Calculated properties

formula & case & method & remark & result \\
\hline
SrO-terminated (001) surface of tetragonal SrTiO$_3$, bare before adsorbing 5.0 HCl per nm² & reaction HCl(g) → HCl(surface, split or whole), 1.21 nm² cell & rev-vdW-DF2//r2SCAN+rVV10 & not checked against measurements; a rebuilt layer, which a real surface needn't reach & average reaction energy from zero to this coverage -2.02 eV; mean energy of reaction for raising the coverage from 2.5 per nm² to this value -1.79 eV \\
S-adsorbed Ge(100) (θ = 0.8 S/nm², clean starting surface: p(2×2), buckled dimers) & reaction S(g) → S(surface), 1.28 nm² cell & RPBE//r2SCAN+rVV10 & r2SCAN+rVV10 missed its lab check on metals & average reaction energy from zero to this coverage -3.43 eV \\
initially bare Ru(10-10), after adsorbing 4.4 S per nm² & reaction S(g) → S(surface), 0.92 nm² cell & r2SCAN+rVV10 & this method missed its lab check; r2SCAN+rVV10's magnetism here may be an artefact & average reaction energy from zero to this coverage -6.15 eV \\
initially bare Mo(211), after adsorbing 1.0 Br per nm² & reaction 1/2 Br2(g) → Br(surface), 0.97 nm² cell & RPBE//r2SCAN+rVV10 & r2SCAN+rVV10 missed its lab check; r2SCAN+rVV10's magnetism here may be an artefact & average reaction energy from zero to this coverage -2.65 eV \\
(0001) surface of β-Si$_3$N$_4$ bearing 6.0 OH and 6.0 NH per nm², after 4.0 OH per nm² were replaced by Br & reaction OH(surface) + 1/2 Br2(g) → Br(surface) + 1/2 O2(g) + 1/2 H2(g), 1.50 nm² cell & HSE06//r2SCAN+rVV10 & not checked against measurements; the starting surface has a lower form & average reaction energy from zero to this coverage 2.44 eV \\
initially bare rutile SnO2(110), after replacing 2.3 O per nm² by 2 F each & reaction O(surface) + F2(g) → 2 F(surface) + 1/2 O2(g), 1.29 nm² cell & rev-vdW-DF2//r2SCAN+rVV10 & not checked against measurements; sensitive to the slab's thickness & average reaction energy from zero to this coverage -4.75 eV \\
Rh(100) slab, initially bare, with I surface coverage of 3.5 atoms per square nanometre & reaction I(g) → I(surface), 1.15 nm² cell & RPBE//r2SCAN+rVV10 & r2SCAN+rVV10 missed its lab check; r2SCAN+rVV10's magnetism here may be an artefact & average reaction energy from zero to this coverage -2.96 eV \\
initially bare NbN(100), after replacing 2.6 N per nm² by 3 Cl each & reaction N(surface) + 3/2 Cl2(g) → 3 Cl(surface) + 1/2 N2(g), 0.78 nm² cell & r2SCAN+rVV10 & not checked against measurements & average reaction energy from zero to this coverage -5.52 eV \\
Au(111) slab, initially bare, with F surface coverage of 1.1 atoms per square nanometre & reaction HF(g) → F(surface) + 1/2 H2(g), 0.87 nm² cell & r2SCAN+rVV10 & this method missed its lab check & average reaction energy from zero to this coverage 0.77 eV \\
4H-SiC(11$\bar{2}$0), originally bare, with an adsorbed HCl density of 11.2 nm⁻² & reaction HCl(g) → HCl(surface, split or whole), 1.07 nm² cell & HSE06//r2SCAN+rVV10 & r2SCAN+rVV10 missed its lab check on metals; a rebuilt layer, which a real surface needn't reach & average reaction energy from zero to this coverage -2.25 eV; mean energy of reaction for raising the coverage from 7.5 per nm² to this value -0.32 eV \\
fluorinated (111) surface of bixbyite Y$_2$O$_3$ with 3.1 bridging F atoms per nm², following adsorption of 1.0 HF per nm² & reaction HF(g) → HF(surface, split or whole), 1.94 nm² cell & rev-vdW-DF2//r2SCAN+rVV10 & not checked against measurements & average reaction energy from zero to this coverage -2.22 eV; mean energy of reaction for raising the coverage from 0.5 per nm² to this value -2.30 eV \\
Si$_{0.5}$Ge$_{0.5}$(100) p(2×2) buckled-dimer surface with 19.6 O atoms nm⁻² adsorbed on the initially clean surface & reaction H2O(g) → O(surface) + H2(g), 1.23 nm² cell & rev-vdW-DF2//r2SCAN+rVV10 & r2SCAN+rVV10 missed its lab check on metals; a rebuilt layer, which a real surface needn't reach; one random arrangement of the alloy & average reaction energy from zero to this coverage -1.48 eV \\
rearranged m-ZrO$_2$(001) slab with HCl adsorbed on the bare surface at an areal density of 0.9 nm⁻² & reaction HCl(g) → HCl(surface, split or whole), 1.07 nm² cell & HSE06//r2SCAN+rVV10 & not checked against measurements & average reaction energy from zero to this coverage -2.41 eV \\
initially bare Si(100), with buckled dimers (p(2×2)), after adsorbing 5.1 HCl per nm² & reaction HCl(g) → HCl(surface, split or whole), 1.18 nm² cell & RPBE//r2SCAN+rVV10 & r2SCAN+rVV10 missed its lab check on metals; a rebuilt layer, which a real surface needn't reach & mean energy of reaction for raising the coverage from 3.4 per nm² to this value -0.52 eV \\
α-quartz SiO2(10-10) with 7.6 vicinal silanols per nm², after replacing 0.8 OH per nm² by Cl & reaction OH(surface) + 1/2 Cl2(g) → Cl(surface) + 1/2 O2(g) + 1/2 H2(g), 1.31 nm² cell & HSE06//r2SCAN+rVV10 & not checked against measurements & average reaction energy from zero to this coverage 2.21 eV \\
initially bare rutile GeO2(110), after replacing 1.9 O per nm² by S & reaction O(surface) + H2S(g) → S(surface) + H2O(g), 1.07 nm² cell & RPBE//r2SCAN+rVV10 & not checked against measurements; sensitive to the slab's thickness & average reaction energy from zero to this coverage 0.17 eV; mean energy of reaction for raising the coverage from 0.9 per nm² to this value 0.21 eV \\
O-covered GaAs(110) at a coverage of 17.7 O atoms/nm², starting from the clean surface & reaction 1/2 O2(g) → O(surface), 1.35 nm² cell & RPBE//r2SCAN+rVV10 & r2SCAN+rVV10 missed its lab check on metals; a rebuilt layer, which a real surface needn't reach & average reaction energy from zero to this coverage -1.98 eV; mean energy of reaction for raising the coverage from 13.3 per nm² to this value -1.69 eV \\
initially bare Pd(111), after adsorbing 22.9 F per nm² & reaction 1/2 F2(g) → F(surface), 0.79 nm² cell & rev-vdW-DF2//r2SCAN+rVV10 & r2SCAN+rVV10 missed its lab check; a rebuilt layer, which a real surface needn't reach; r2SCAN+rVV10's magnetism here may be an artefact & average reaction energy from zero to this coverage -1.86 eV; mean energy of reaction for raising the coverage from 15.3 per nm² to this value -1.69 eV \\
restructured C54 TiSi$_2$(001) with 5.1 O nm⁻² adsorbed on the initially bare surface & reaction O(g) → O(surface), 1.57 nm² cell & rev-vdW-DF2//r2SCAN+rVV10 & not checked against measurements; a rebuilt layer, which a real surface needn't reach & average reaction energy from zero to this coverage -7.14 eV \\
Ag(111) slab, initially bare, with F surface coverage of 4.6 atoms per square nanometre & reaction HF(g) → F(surface) + 1/2 H2(g), 0.86 nm² cell & RPBE//r2SCAN+rVV10 & r2SCAN+rVV10 missed its lab check & average reaction energy from zero to this coverage 0.49 eV \\
slab of GaN(0001) passivated with NH$_2$ on ¾ of its uppermost Ga atoms and NH$_3$ on the remaining ¼, after one-for-one replacement of NH$_2$ by Br to a coverage of 2.9 Br/nm² & reaction NH2(surface) + 1/2 Br2(g) → Br(surface) + 1/2 N2(g) + H2(g), 1.05 nm² cell & HSE06//r2SCAN+rVV10 & not checked against measurements; a rebuilt layer, which a real surface needn't reach; the polar slab has an unscreened field & average reaction energy from zero to this coverage -0.63 eV \\
MgO(111) pre-hydroxylated to 13.1 bridging OH/nm², with 6.6 OH/nm² subsequently displaced by Br & reaction OH(surface) + 1/2 Br2(g) → Br(surface) + 1/2 O2(g) + 1/2 H2(g), 0.92 nm² cell & r2SCAN+rVV10 & not checked against measurements; a rebuilt layer, which a real surface needn't reach & average reaction energy from zero to this coverage 2.27 eV \\
Cu(100) slab, initially bare, with F surface coverage of 15.8 atoms per square nanometre & reaction 1/2 F2(g) → F(surface), 1.01 nm² cell & r2SCAN+rVV10 & this method missed its lab check; a rebuilt layer, which a real surface needn't reach & average reaction energy from zero to this coverage -3.00 eV; mean energy of reaction for raising the coverage from 11.8 per nm² to this value -2.63 eV \\
initially bare ZrN (100) (1.2 nm⁻² N → O) & reaction N(surface) + H2O(g) + 1/2 H2(g) → O(surface) + NH3(g), 0.84 nm² cell & RPBE//r2SCAN+rVV10 & not checked against measurements & average reaction energy from zero to this coverage -0.32 eV \\